Calculated properties

Q: What does a mean-field microkinetic model on r²SCAN+rVV10//rev-vdW-DF2 (worse than guessing on published processes) give for thermal ALD of W on W(110) from WCl6, then CH3OH (doses: 10 Pa for 2 s then 100 Pa for 10 s, with 5 s purges) (remark: this model missed its lab check; saturation is unsure, as dense layers rebuild the surface; no growth of W, with solid C favoured; that may be false, as this functional puts deposition too far uphill)?
A: The net number of W atoms deposited per unit area per cycle at 400 °C is 0.00 atoms/nm².